{"formula": "Ag3BiTe4", "sg": "C2/m", "case": "neutral tellurium-site vacancy (next to 4 Ag and 2 Bi), 24-atom cell, from the pure elements", "xc": "GGA-PBEsol", "E_form [eV]": 1.1}
{"formula": "Mo2S3Se", "sg": "R3m", "case": "neutral molybdenum-site vacancy (site 2 of 4), 36-atom cell, from the pure elements", "xc": "optB86b-vdW", "remark": "doubtful: it includes the strain energy of another functional's geometry", "E_form [eV]": 5.5}
{"formula": "ScIr2In", "sg": "P4/mmm", "case": "neutral Sc vacancy, 32-atom cell, from the pure elements", "xc": "HSE", "remark": "doubtful: it includes the strain energy of another functional's geometry", "E_form [eV]": 5.4}
{"formula": "MgY3Sc3Se8", "sg": "R-3m", "case": "neutral scandium on the selenium site (5-fold site), 30-atom cell, from the pure elements", "xc": "GGA-PBEsol", "E_form [eV]": 3.2}
{"formula": "Sr2IrNi", "sg": "R3m", "case": "neutral strontium self-interstitial, 28-atom cell, from the pure elements", "xc": "BEEF-vdW", "remark": "doubtful: it includes the strain energy of another functional's geometry", "E_form [eV]": 2.1}
{"formula": "SnGe2N4", "sg": "I-42d", "case": "neutral N vacancy, 28-atom cell, from the pure elements", "xc": "MS1", "remark": "doubtful: it includes the strain energy of another functional's geometry", "E_form [eV]": 1.7}
{"formula": "SrTe2", "sg": "I4/mcm", "case": "neutral tellurium-site vacancy, 48-atom cell, Te-rich", "xc": "GGA-PBEsol", "E_form [eV]": 0.8}
{"formula": "TaSnPt2Se8", "sg": "Pm", "case": "neutral tantalum self-interstitial, 24-atom cell, from the pure elements", "xc": "MACE-MPA-0 (machine-learned potential)", "remark": "doubtful: it includes the strain energy of another functional's geometry", "E_form [eV]": 0.3}
{"formula": "Sc5Pd2Au", "sg": "I4/mcm", "case": "neutral Sc vacancy (12-fold site), 32-atom cell, from the pure elements", "xc": "HSE", "remark": "doubtful: it includes the strain energy of another functional's geometry", "E_form [eV]": 2.2}
{"formula": "CdZn2S2Se", "sg": "P63mc", "case": "neutral sulfur-site vacancy (next to 4 Zn), 48-atom cell, from the pure elements", "xc": "r²SCAN", "E_form [eV]": 3.9}
{"formula": "Fr4ClBr3", "sg": "Pm-3m", "case": "neutral bromine self-interstitial, 32-atom cell, from the pure elements", "xc": "r2SCAN+D3(BJ)-ATM", "remark": "doubtful: it includes the strain energy of another functional's geometry", "E_form [eV]": 1.0}
{"formula": "MgCd4Zn3S8", "sg": "Pm", "case": "neutral sulfur-site vacancy (site 3 of 8), 32-atom cell, from the pure elements", "xc": "r2SCAN+D3(BJ)-ATM", "remark": "doubtful: it includes the strain energy of another functional's geometry", "E_form [eV]": 3.8}
{"formula": "Sr4Zn", "sg": "I4/mmm", "case": "neutral zinc self-interstitial, 25-atom cell, Zn-rich", "xc": "r²SCAN", "E_form [eV]": 0.1}
{"formula": "TaNb5As2P4", "sg": "Cm", "case": "neutral tantalum on the niobium site (site 4 of 5), 36-atom cell, from the pure elements", "xc": "PET-MAD-S 1.6 (machine-learned potential)", "E_form [eV]": 0.2}
{"formula": "Ga2Al2PAs3", "sg": "Cm", "case": "neutral Ga vacancy (site 3 of 3), 32-atom cell, from the pure elements", "xc": "MS0", "remark": "doubtful: it includes the strain energy of another functional's geometry", "E_form [eV]": 4.1}
{"formula": "Mg3GeSi4N8", "sg": "C2", "case": "neutral silicon-site vacancy (site 2 of 3), 32-atom cell, from the pure elements", "xc": "WC", "remark": "doubtful: it includes the strain energy of another functional's geometry", "E_form [eV]": 5.5}
{"formula": "BaMg4Ge3", "sg": "P4/mmm", "case": "neutral magnesium-site vacancy, 32-atom cell, from the pure elements", "xc": "optB88-vdW", "remark": "doubtful: it includes the strain energy of another functional's geometry", "E_form [eV]": 1.1}
{"formula": "V3Sn", "sg": "P4/mmm", "case": "neutral vanadium-site vacancy (site 1 of 2), 32-atom cell, V-rich", "xc": "PET-OMat-S (machine-learned potential)", "E_form [eV]": 2.1}
{"formula": "Pd3Au4Cu", "sg": "C2/m", "case": "neutral palladium-site vacancy (next to 8 Au and 4 Pd), 32-atom cell, from the pure elements", "xc": "MACE-MPA-0 (machine-learned potential)", "E_form [eV]": 0.9}
{"formula": "TaNb3Co6Cu2", "sg": "Cm", "case": "neutral copper on the niobium site (next to 10 Co, 2 Cu, 3 Nb and 1 Ta), 36-atom cell, from the pure elements", "xc": "HSE", "remark": "doubtful: it includes the strain energy of another functional's geometry", "E_form [eV]": 0.4}
{"formula": "SiGe", "sg": "C2", "case": "neutral silicon-site vacancy (site 1 of 3), 30-atom cell, Ge-rich", "xc": "OFR2", "remark": "doubtful: it includes the strain energy of another functional's geometry", "E_form [eV]": 3.3}
{"formula": "LaRhPF", "sg": "P4/nmm", "case": "neutral fluorine-site vacancy, 32-atom cell, from the pure elements", "xc": "HSE", "remark": "doubtful: it includes the strain energy of another functional's geometry", "E_form [eV]": 5.8}
{"formula": "Au5Cu", "sg": "P-62m", "case": "neutral Au vacancy (next to 10 Au and 2 Cu), 36-atom cell, Cu-rich", "xc": "N12", "remark": "doubtful: it includes the strain energy of another functional's geometry", "E_form [eV]": 0.9}
{"formula": "KMgAuSe2", "sg": "P2/c", "case": "neutral Mg vacancy, 30-atom cell, from the pure elements", "xc": "r2SCAN+D3(BJ)", "E_form [eV]": 4.1}